crystal & symmetry & system & functional & result \\
\hline
As2TeS2 & C2/m & - & HSE06 hybrid DFT & computed band gap 1.44 eV \\
orthorhombic Y$_2$Pd$_2$Al & Immm, orthorhombic & - & r2SCAN meta-GGA & bulk modulus 101 GPa \\
rooseveltite (bismuth arsenate) & - & (111) slab & r2SCAN meta-GGA & surface energy 0.45 J/m2 \\
BaMg3GeN4 & Cm & - & r2SCAN meta-GGA & volume 13.7 Å³/atom \\
monoclinic Ba$_2$SiTe$_4$ & P2$_1$, monoclinic & - & r2SCAN meta-GGA & net moment 0.00 μB/atom \\
AlTi4N3 & P63/mmc & - & r2SCAN, from the Fermi surface & mean plasma frequency 1.70 eV \\
trigonal ScHf$_2$N$_3$ & P$\bar{3}$m1, trigonal & - & r2SCAN meta-GGA & energy of formation -2.06 eV/atom \\
triclinic NbSe$_2$Cl$_2$ & P$\bar{1}$, triclinic & - & r2SCAN+rVV10 & net moment 0.00 μB/atom \\
Al23B50 & P-1 & - & r2SCAN meta-GGA & volume 8.6 Å³/atom \\
monoclinic ZrNbO$_4$ & C2/m, monoclinic & - & HSE06, on the structure from r2SCANh, of the electrons alone, at long wavelengths & refractive index in HSE06 2.270; birefringence in HSE06 0.418 \\
MnP-type nickel monosilicide & Pnma, orthorhombic & - & r2SCAN meta-GGA & width of the hyperbolic range of photon energy 0.00 eV; chroma C* 5; lightness L* 77; redness a* -4; yellowness b* 4; least plasma energy over polarisations 4.95 eV \\
tetragonal Ta$_2$CN & P4/mmm, tetragonal & - & r2SCAN meta-GGA & net moment 0.00 μB/atom \\